DFT results

HSE06 hybrid DFT predicts that Se substituting for Sb in LiMnSb (space group P4/nmm) (1 in 8) has a calculated max. energy gap near E$_{F}$ of 1.073 eV and a calculated energy separation between the highest filled and lowest empty states of 0.000 eV.
r2SCAN meta-GGA gives a neutral O vacancy (next to 1 Mn and 1 W) in Ba3Mn2WO9 (space group P-3m1) (30-atom cell, from the pure elements) a ΔE$_{f}$ of 4.97 eV.
TASK gives a chromium-on-niobium substitution in double perovskite Sr$_{2}$AlNbO$_{6}$ (1 in 4) a net μ$_{spin}$ per cell of 1.001 μ_B and a highest spin moment of any atom of 1.438 μ_B.
BEEF-vdW gives a phosphorus-on-selenium substitution (site 1 of 3) in monoclinic ordered Sc$_{2}$S$_{0.5}$Se$_{2.5}$ (space group C2/m, monoclinic) (1 in 15) (remark: doubtful: it includes the strain energy of another functional's geometry) a substitutional energy of 1.67 eV.
HSE06 hybrid DFT gives a thin film exposing the (100) face of Cr1 Rh8 (about 8 Å thick ({110} on the underlying cubic axes)) an electronic density of states near the Fermi level (within about 0.2 eV) of 0.879 states/eV per atom.
DFT (PBEsol) predicts that the (11-20) surface of BaTiF6 (space group R-3m) (3.7 Å film) has an E$_{surf}$ of 0.24 J/m2.
GAM predicts that a sulfur-on-nitrogen substitution in trigonal Mo3 N6 Ti1 Zr2 (space group P312, trigonal) (1 in 18) (remark: doubtful: it includes the strain energy of another functional's geometry) has a substitutional energy of 0.81 eV.
DFT (PBEsol) predicts that the (001) face of B19 WIr (4.8 Å film) has an E$_{surf}$ of 2.81 J/m2.
r2SCAN+SOC gives the (100) face of orthorhombic Pd3 Ta1 (space group Pmmn, orthorhombic) (9.1 Å film) a work function of 4.80 eV.
HSE06 hybrid DFT gives the (10$\bar{1}$0) face of rhombohedral Co1 Pd2 Sc4 Zn1 (space group R$\bar{3}$m, rhombohedral) (4.0 Å film) a work function of 3.02 eV.
DFT (PBEsol) predicts that a neutral Pt vacancy (site 3 of 5) in HfMn3Pt12 (space group P4/mmm) (32-atom cell, from the pure elements) has a ΔE$_{f}$ of 2.13 eV.
r2SCAN meta-GGA predicts that a carbon-on-nitrogen substitution in rhombohedral Ba4 F1 N2 (space group R$\bar{3}$m, rhombohedral) (1 in 8) has an electronic density of states near the Fermi level (within about 0.4 eV) of 0.243 states/eV per atom.